DFT results

amorphous InGaZnO4 film surface with an areal OH density of 6.9/nm², reaction HfCl4 → HfCl3* + Cl* at a full inhibitor layer of butanethiol (bound by BuSH + OH* → C4H9S* + H2O; 5.2 per nm²), 1.16 nm² surface unit cell / HSE06-D3(BJ)//r2SCAN+rVV10 (remark: not checked against measurements; a surface atom is drawn up, over an unknown barrier; in the adsorbed product the ligand only bridges to the surface; one patch of a glass that a learned potential made; the slab has a lower form) / reaction energy to the adsorbed products, relative to the separated reactants -0.47 eV
splitting of surface-bound NO into adsorbed nitrogen and oxygen atoms on W(110) / harmonic transition-state theory on optB88-vdW//rev-vdW-DF2 (remark: the same calculation in rev-vdW-DF2 missed its lab check on barriers; the saddle has no imaginary mode on a rigid slab; the saddle is mainly another motion than the bond's breaking) / decadic logarithm of the forward rate coefficient in s⁻¹ at 200 °C 12.6 / decadic logarithm of the forward rate coefficient in s⁻¹ at 300 °C 12.6 / decadic logarithm of the forward rate coefficient in s⁻¹ at 400 °C 12.6 / log10 of the site-normalized backward rate constant in s⁻¹ at unit coverages, 300 °C -17.4
cubic C (carbon) (space group Fd-3m, #227), Pd diffusing interstitially, path: the lowest for long-range travel, charge 0 / DFT-r2SCAN (remark: this method missed its lab check) / lowest principal value of the elastic dipole difference, saddle point minus orientation-averaged ground state (positive = expansive) -37.1 eV / middle principal value of the elastic dipole difference between the transition state and the orientational average of the ground state, positive for expansion -4.8 eV / max. principal value of the migration dipole tensor, transition state minus orientational average of the ground state (> 0 for expansion) 42.6 eV
OH-covered monoclinic HfO2(-111) (2.3 terminal OH nm⁻², 2.3 bridging OH nm⁻²), loss peak (mostly the O-H stretch of hydrogen-bonded OH bonded to two Hf) in the infrared difference spectrum (after less before, reacting groups only, field normal to the surface, 20 cm-1 line width) of the step O-H* + O-HfCl3* → (O)2HfCl2* + HCl (earlier: HfCl4 binds at O-H and loses Cl as HCl), 1.3 nm² supercell / r2SCAN+rVV10 (remark: not checked against measurements; the product may have lower forms) / IR band strength lost per cell, taken as that of one line with the same peak amplitude 28 km/mol
bcc W(110) / C2/m CuAl(010) junction, bottom-up sequence, lattice matching 19:2 (surface cells), largest strain 0.4%, in-plane rotation of close-packed rows 2° per successive crystal / DFT-r2SCAN (remark: this method missed its lab check; an idealized interface) / W/CuAl work of adhesion, W lower and CuAl upper 3.80 J m⁻²
Si (elemental silicon), substitutional Zn dopant, charge 0, spin 1, about C3v symmetry, nucleus: Si with 4 Si at 2.35 to 2.37 Å, 3.84 Å from the atom with the most spin, mean of 6 alike / DFT-HSE06 (remark: the ground state is unsure; sensitive to the k-mesh; the isotropic part lacks core polarization) / isotropic hyperfine constant a(²⁹Si) -1.53 MHz / ²⁹Si dipolar hyperfine coupling T (A∥ = a_iso + 2T) -2.28 MHz
reaction Co(tmeda)Cl2* + Al* → Co(tmeda)Cl* + AlCl* on Al/Co-terminated CoAl(110), tmeda: tetramethylethylenediamine / RPBE//rev-vdW-DF2 (remark: this method puts whole depositions too far uphill; may include the slab's own magnetism) / reaction energy with each species adsorbed separately -1.77 eV
Ni3Sn-type La3Al, r²SCAN geometry / DFT-PBEsol / Fermi velocity averaged over the Fermi surface 3.49 ×10⁵ m/s
bulk solid phase of LaCl3 (space group P63/m), etch reaction LaCl3(s) + CO(g) → LaCl3(CO)(g) / ωB97M-V//r2SCAN+rVV10 (remark: only r2SCAN+rVV10 has a lab check's verdict) / total reaction energy per atom removed 3.32 eV
ligand exchange [Ni(H2O)6]²⁺ + C5HF6O2⁻ ⇄ [Ni(C5HF6O2)(H2O)4]⁺ + 2 H2O in aqueous medium, ligand, in any protonation state: hexafluoroacetylacetonate / PBE0-D3(BJ)/SMD//B3LYP-D4 with no outer waters (remark: the same calculation in ωB97M-V/SMD missed its lab check; the method's mean absolute error on like measurements is 8.8 log units) / log10 of the association constant at 25 °C 8.3
gaseous SiMe3(CH2tBu), name: trimethyl(neopentyl)silane / binary-encounter-Bethe (BEB) theory on Hartree-Fock orbitals with an ωB97M-V threshold (remark: not checked against measurements) / electron-impact total ionization cross section (TICS) at 70 eV 25.0 Å² / electron-impact total ionization cross section (TICS) at 100 eV 24.3 Å² / electron-impact total ionization cross section (TICS) at 200 eV 19.1 Å² / electron-impact total ionization cross section (TICS) at 500 eV 11.0 Å² / electron-impact total ionization cross section (TICS) at 1000 eV 6.66 Å²
ferroelectric Pca2_1 Hf0.5Zr0.5O2(111) film sandwiched between Ru(0001) electrodes under short-circuit conditions, 6 cation planes thick, ordered alloy, hcp Ru strained to fit the film, abrupt single-domain model, polarization counted from cubic fluorite, with 1 O added for each outermost cation at its top interface, at the bottom electrode / LDA on r2SCAN+rVV10 geometries (remark: the same calculation in r2SCAN+rVV10 missed its lab check; includes any change in the interface's bonding) / electron barrier change ΔΦn upon polarization switching (away from the electrode minus toward it) -0.15 eV
isolated Ru adatom on Cu(100) whose top layer contains Si at a fraction of 1/4 / RPBE (remark: not checked against measurements; the adatom is metastable, as it's lower once it enters or rearranges the surface; functionals disagree on its spin; the added element's arrangement is assumed) / hopping barrier along the easiest diffusion direction 1.346 eV / exchange-mechanism migration barrier of the adatom at the surface 0.047 eV
Cl + Mo system (two neutral atoms in free space), lowest electronic state obtained, classical binary collision, repulsive part of the potential only, energy in the centre-of-mass frame / scalar-relativistic LDA (remark: not checked against measurements) / cross section for momentum transfer at an energy of 100 eV 3.85 Å² / cross section for momentum transfer at an energy of 300 eV 2.38 Å² / cross section for momentum transfer at an energy of 1000 eV 1.21 Å² / cross section for momentum transfer at an energy of 3000 eV 0.585 Å²
uncovered (0001) face of ruthenium, surface Ru atom (bonded to 9 Ru, and to S of the adsorbate; 0.1 Å above the adsorbate-free surface's top heavy atom; one of 2 alike) beside intact adsorbed MeSH, coverage = 0.99/nm2 / PBEsol ΔSCF on r2SCAN+rVV10 geometries (remark: its lab check passed, but had no case like this; at best metastable, as a reacted form is lower) / binding energy Eb of the ruthenium 3d5/2 level with respect to the Fermi energy after calibration to one experimental line 279.77 eV / binding energy offset of the ruthenium 3d5/2 photoemission peak from the substrate's own peak -0.22 eV
elementary step SiH3CH3* → SiH2CH3* + H* at the Co/Si-terminated (100) surface of CoSi / r2SCAN+rVV10//rev-vdW-DF2 (remark: the same calculation in rev-vdW-DF2 missed its lab check; it probably has a faster way to split; the slab's lower magnetic state isn't used) / ETS − EIS, with the adsorbed reactant as initial state 0.23 eV / TS energy vs. gas-phase reactant -1.25 eV